First-principles data

optB86b-vdW on r2SCAN geometries predicts that Zn dissolved in Ru2Al3 (I4/mmm, #139) (element-rich limits at μ_i = μ_i(pure element) or where a vacancy formation energy reaches zero, other compounds neglected) (remark: the same calculation in r2SCAN missed its lab check; this route is in doubt) has an equilibrium E_a for Ru-vacancy-assisted diffusion from the ground-state site, Ru-rich of 6.69 eV, an activation energy for Al-vacancy-mediated diffusion at equilibrium under Ru-rich conditions, referenced to the most stable site of 2.66 eV, an activation energy for Ru-vacancy-mediated diffusion at equilibrium under Al-rich conditions, referenced to the most stable site of 3.50 eV and an equilibrium E_a for Al-vacancy-assisted diffusion from the ground-state site, Al-rich of 5.05 eV.
r2SCAN gives Rh dissolved in ruthenium monosilicide (Pm-3m, #221) (element-rich limits at μ_i = μ_i(pure element) or where a vacancy formation energy reaches zero, other compounds neglected) (remark: this method missed its lab check; this route is in doubt) an equilibrium E_a for Ru-vacancy-assisted diffusion from the ground-state site, Ru-rich of 4.99 eV, an activation energy for Si-vacancy-mediated diffusion at equilibrium under Ru-rich conditions, referenced to the most stable site of 4.72 eV, an activation energy for Ru-vacancy-mediated diffusion at equilibrium under Si-rich conditions, referenced to the most stable site of 4.72 eV and an equilibrium E_a for Si-vacancy-assisted diffusion from the ground-state site, Si-rich of 5.53 eV.